- hexagonal RuCo2Ni(11-20) slab (P-6m2), slab thickness = 7.7 Å: r²SCAN calculated band gap 0.00 eV
- rhombohedral Li2SeI6 (R-3), two-dimensional (2D) nanosheet, 3 layers thick: PBEsol+D3(BJ) calculated band gap 1.67 eV
- tetragonal V5Cr4Zn(110) slab (P4/mmm), slab thickness = 8.2 Å: HISS calculated band gap 0.00 eV
- Sr2CaIr (Pnma): PBEsol calculated band gap 0.00 eV
- PtTaNbTe6 (Cm): HSE06 calculated band gap 0.00 eV
- monoclinic Sn2Te5 (C2/m): r²SCAN calculated band gap 0.53 eV
- cubic NbCoCuIn(110) slab (F-43m), slab thickness = 10.8 Å: HISS+SOC calculated band gap 0.00 eV
- LaFe2Si, (11-20)-oriented slab, approximately 8 Å thick, indexed in the ordered unit cell, with Mn on the outermost Fe sites: HSE06 calculated band gap 0.00 eV
- monoclinic VSn2S5Se (Cm), two-dimensional (2D) nanosheet, 2 layers thick: vdW-DF calculated band gap 0.00 eV
- YZn2Ga, (10-10)-oriented slab, approximately 7 Å thick, indexed in the ordered unit cell, with La on the outermost Y sites: PBEsol calculated band gap 0.00 eV
- tetragonal Ni3Ge(100) slab (I4/mmm), slab thickness = 9.0 Å: r²SCAN calculated band gap 0.00 eV
- Pt5In, (010) film, about 12 Å thick, with Ag for the outermost Pt: HSE06 calculated band gap 0.00 eV
- tetragonal Sc2PdAu(110) slab (P4/mmm), slab thickness = 4.7 Å: HISS calculated band gap 0.00 eV
- orthorhombic Sr2AuZn3 (Imm2): PBEsol calculated band gap 0.00 eV
- trigonal Ba2Zn2O2SeTe(11-20) slab (P3m1), slab thickness = 10.5 Å: HSE06 calculated band gap 2.84 eV
- Sr4Au4BiSb (P4/m): r²SCAN calculated band gap 0.00 eV
- tetragonal Sc4Rh3Cu(110) slab (P4/mmm), slab thickness = 6.7 Å: r²SCAN+SOC calculated band gap 0.00 eV
- monoclinic Ag2HgSiSeTe3(010) slab (Cm), slab thickness = 8.8 Å: HISS calculated band gap 2.18 eV
- tetragonal Cs2Rb2OAt2(100) slab (I4/mmm), slab thickness = 14.2 Å: HSE06 calculated band gap 1.71 eV
- Al5PNAsSb2 (Cm): MN12-SX calculated band gap 0.00 eV
- PtS2 (Fd-3m), (001) surface, 12.5 Å film: LDA (remark: doubtful: the gap is so narrow that the bands may be crossed or inverted) calculated band gap 0.04 eV [lab value: bulk PtS2 (P-3m1): band gap = 0.95 eV (layer-type structure)]
- hexagonal K3Bi(0001) slab (P63/mmc), slab thickness = 5.4 Å: HISS+SOC calculated band gap 0.35 eV
- HgZn2S2Se (R3m), (11-20) surface, 9.8 Å film: LDA calculated band gap 1.06 eV
- Y3Pt2Ni, (110)-oriented slab, ~12 Å slab cut parallel to {110} of the cubic parent structure, with Co occupying the outermost Pt sites: HSE06 calculated band gap 0.00 eV
- HfCoGe (Pnma): vdW-DF-C09 calculated band gap 0.00 eV
- BaPt4B4 (I4/m), (001) surface, 3.5 Å film: HSE06 calculated band gap 0.00 eV
- monoclinic Ca3Nb2O8 (C2/m): HSE06 calculated band gap 5.60 eV
- RhInBi (F-43m), (110) surface, 6.8 Å film: PBEsol calculated band gap 0.00 eV
- monoclinic Ga2V2O7(110) slab (C2/m), slab thickness = 9.7 Å: HISS calculated band gap 1.29 eV
- monoclinic Al2Ge2O7(010) slab (P21/c), slab thickness = 14.4 Å: HSE06 calculated band gap 4.98 eV
- tetragonal VSiSb(100) slab (P4/nmm), slab thickness = 7.0 Å: HSE06 calculated band gap 0.00 eV
- tetragonal MoRh3Al2(110) slab (P4/mmm), slab thickness = 4.0 Å: HSE06 calculated band gap 0.00 eV